According to rev-vdW-DF2, SiH4 adsorbed on Ir(111) precovered with 13.6 F per nm² (1.03 nm² cell) (remark: this method missed its lab check on clean surfaces; an adsorbed state may be short-lived; it may split as it lands) has an adsorption energy, with more negative values meaning stronger binding of -1.42 eV.

At the RPBE-D3//r²SCAN+rVV10 level, (3-dimethylaminopropyl)dimethylindium adsorbed on bare amorphous InGaZnO4 (coverage 0.86 per nm², intact) (remark: not checked against measurements; partly dissociated, with a bond stretched by over 18%; one small patch, and a learned potential made the glass; at best metastable, as a reacted form is lower in r2SCAN+rVV10) shows an Ead (negative values indicate attraction to the surface) of -1.67 eV.

At the r²SCAN+rVV10 level, InEt3 adsorbed on α-cristobalite SiO2(101) with 4.9 single silanols per nm² (intact molecule, surface coverage 0.61 nm^-2) (remark: this method missed its lab check) shows an Ead (negative values indicate attraction to the surface) of -1.04 eV.

According to rev-vdW-DF2//r²SCAN+rVV10, H2O adsorbed on chlorinated α-Al2O3(0001), with 5.1 terminal Cl and 5.1 bridging OH per nm² (intact molecule, surface coverage 0.73 nm^-2) (remark: not checked against measurements) has an Ead (negative values indicate attraction to the surface) of -0.74 eV.

According to r²SCAN+rVV10, N2H4/Ge(100)-(2×1)-H (one H bonded to each dimer atom) (intact molecule, surface coverage 0.78 nm^-2) (remark: not checked against measurements) has an Ead (negative values indicate attraction to the surface) of -0.33 eV.

According to r²SCAN+rVV10//rev-vdW-DF2, HF adsorbed on Al/Ni-terminated NiAl(110) (remark: the same calculation in rev-vdW-DF2 missed its lab check) has an adsorption energy, with more negative values meaning stronger binding of -0.27 eV.

At the HSE06-D3//r²SCAN+rVV10 level, GeH4 adsorbed on hydroxylated anatase TiO2(001), with 4.7 terminal OH per nm² (coverage 0.78 per nm², intact) (remark: not checked against measurements; the real surface's reconstruction is left out) shows an Ead (negative values indicate attraction to the surface) of -0.36 eV.

At the HSE06-D3//r²SCAN+rVV10 level, HCl on fluorinated rutile SnO2(110) (4.7 terminal F and 4.7 bridging F per nm²) (intact molecule, surface coverage 0.78 nm^-2) (remark: not checked against measurements; depends on the slab's thickness) shows an Ead (negative values indicate attraction to the surface) of -0.33 eV.

At the RPBE//rev-vdW-DF2 level, atomic Cl adsorbed on Cu(111) (remark: the same calculation in rev-vdW-DF2 missed its lab check) shows an adsorption energy, with more negative values meaning stronger binding of -2.82 eV and a formation energy relative to HCl(g) and H2(g) of -0.62 eV.

According to r²SCAN+rVV10, Pt(MeCp)Me3 adsorbed on fluorinated monoclinic HfO2(001), with 7.6 bridging F per nm² (intact molecule, surface coverage 0.95 nm^-2) (remark: not checked against measurements; one of several forms of this termination; the surface is metastable, as it has a lower form) has an Ead (negative values indicate attraction to the surface) of -0.96 eV.

According to RPA@PBEsol//r²SCAN+rVV10, HfCl4 adsorbed on a free-standing hexagonal BN monolayer (intact molecule, surface coverage 0.74 nm^-2) (remark: not checked against measurements) has an Ead (negative values indicate attraction to the surface) of -0.34 eV.

At the RPBE level, MeSH adsorbed on bare NiSi(010), in the setting Pnma, whose b is the shortest axis (coverage 0.89 per nm², intact) (remark: not checked against measurements; the thin slab distorts; the surface is metastable, as it has a lower form; at best metastable, as a reacted form is lower in r2SCAN+rVV10) shows an Ead (negative values indicate attraction to the surface) of -0.43 eV.